DFT results

crystal, case, theory, remark, binding energy (positive if bound) relative to 2 separate atoms of interstitial H 4.8 Å into the GaN (Fermi level at the VBM of GaN) [eV]
Ga vacancy with added 2 H near the interface of SiO2 on the polar faces of GaN, "interface 1 (SiO₂ on Ga-polar GaN(0001)), 3.3 Å into the GaN", HSE06 hybrid DFT, one site in one model; the defect moves or rebonds away from this site; a broken-symmetry spin state; not checked against measurements, 1.60